First-principles data

PET-OMat-S+D3(BJ) (machine-learned potential) predicts that orthorhombic SiSe₂ (Ibam) (+3% (100) biaxial strain) has a lowest ω_opt(Γ) (< 0 if imaginary) of 52.96 cm-1. SevenNet-0 (machine-learned potential) predicts that Ti2CO (P-6m2) has a lowest ω_opt(Γ) (< 0 if imaginary) of 103.9 cm-1.